First-principles data

Si<sub>2</sub>Ti [Fddd], freestanding 1.49-nm-thick (001)-oriented thin film, [100] transport at 300 K, thickness of 7 atomic layers, lattice parameters ordered a < b < c
functional: r2SCAN meta-GGA
remark: not checked against measurements
ballistic conductance per width: 8.89 G₀/nm
ballistic conductance per cross-sectional area: 0.462 ×10¹⁵ S/m²
ratio to the bulk's ballistic conductance per area: 0.690
ratio to the bulk's conductivity (at the same constant relaxation time): 0.483

Mo [Im-3m], freestanding 2.9-nm-thick (110)-oriented thin film, 13-atomic-layer slab, ordered N adsorption on the top side at a coverage of 7.1 × 10¹⁴ atoms/cm², conduction along [001] at 300 K
functional: RPBE on rescaled r2SCAN geometries
remark: not checked against measurements
ballistic conductance per width: 34.6 G₀/nm
ballistic conductance per cross-sectional area: 0.918 ×10¹⁵ S/m²
ratio to the bulk's ballistic conductance per area: 0.737
ratio to the bulk's conductivity (at the same constant relaxation time): 0.586
ratio to the clean film's ballistic conductance (along the same crystal direction): 0.721